We ran SevenNet-l3i5 (machine-learned potential) on Ta2MnVPt4 (Cmmm) and found that its average volume per atom is 15.4 Å3/atom.

We ran r2SCAN+SOC on manganese monoselenide (MnSe) (R-3m) and found that its maximum local spin moment is 4.298 Bohr magnetons and its largest orbital moment magnitude on any atom is 0.009 Bohr magnetons.

We ran DFT (PBEsol) on Ti2Mn3Fe (R-3m) (at the lattice parameters of Sc2Mn3Fe) and found that its DOS within ~0.2 eV of E_F is 1.049 states/eV per atom, its near-E_F spin polarization is -2.85 % and its maximum local spin moment is 1.702 Bohr magnetons.

When WCo3Al2 (P4/mmm) ((001) plane strained biaxially by +0.75%) is calculated with DFT (PBEsol), the average volume per atom is 11.8 Å3/atom.

When In3GaAl2N6 (P3m1) is calculated with rev-vdW-DF2, the ΔH_f is -0.54 eV atom⁻¹.

We ran DFT (PBEsol) on MnAu4 (I4/m) and found that its average volume per atom is 16.4 Å3/atom.

We ran HSE06 hybrid DFT on LuCoIn5 (P4/mmm) and found that its lowest Γ-point phonon frequency excluding acoustic modes (imaginary reported as negative) is 71.61 cm⁻¹.

We ran PET-OMat-S (machine-learned potential) on Mo4Rh3Pt (Cmm2) (remark: without LO-TO splitting) and found that its highest phonon wavenumber at q = 0 (without LO–TO splitting) is 240 cm⁻¹.

We ran DFT (PBEsol) on Ta2TiMoP4 (P3m1) and found that its average volume per atom is 15.0 Å3/atom.

We ran DFT (PBEsol) on Ti3MoNi2 (P4/mmm) (remark: without LO-TO splitting) and found that its highest phonon wavenumber at q = 0 (without LO–TO splitting) is 293 cm⁻¹.

When manganese aluminium boride MAB phase (Cmmm) is calculated with DFT-LDA, the net magnetic moment μ is 0.13 μB per atom.

When CsSnFBr2 (P21/m) (under 1.5 GPa) is calculated with r2SCAN meta-GGA, the lowest Γ-point phonon frequency excluding acoustic modes (imaginary reported as negative) is 29.16 cm⁻¹.